crystal  symmetry  case  theory  remark  result
TiMoReS6  P3m1  at 4 GPa  DFT (LDA)  -  magnetic moment 0.00 μ_B/atom
Sn2Te3  R-3m  -  DFT-HSE06  doubtful: it includes the strain energy of another functional's geometry  E_f -0.13 eV/atom
CrMnPt6  P4/mmm  -  DFT (LDA)  -  magnetic moment 0.82 μ_B/atom
Mn2CoS2O4  Cm  +1.6% strain along [010], no Poisson relaxation  DFT (LDA)  -  magnetic moment 0.57 μ_B/atom